Simulation summary

At the optB88-vdW//rev-vdW-DF2 level, the reaction Ir(acac)(CO)2* + O* → Ir(CO)2* + CH3C(O)2CHC(CH3)O* on Ir(111) (acac: acetylacetonate) (remark: this method puts whole depositions too far uphill) shows a ΔE_rxn (species adsorbed separately) of 0.56 eV.

At the rev-vdW-DF2 level, the reaction SiCl* + H* → HCl* + Si* on Si-terminated tetragonal MoSi2(112) precovered with 7.3 Si per nm² (supercell area of 1.24 nm²) (remark: not checked against measurements; the surface itself rearranges; the layer rearranges into a lower form than its reference; the search may have missed a lower arrangement of the layer) shows a ΔE_rxn (species adsorbed separately) of 1.37 eV.